{"compound": "In2S3", "space_group": "Cm", "system": "sheet, 1 layer", "method": "LDA", "remark": "doubtful", "ionization potential [eV]": 6.81}